DFT results

| compound | symmetry | functional | result |
|---|---|---|---|
| LaY4Cd | #123 | SevenNet-0 (machine-learned potential) | heat of formation -0.12 eV atom⁻¹ |
| BaSrZnSeO6 | #216 | GGA-PBEsol | θ_D from the mean sound velocity 474.0 K |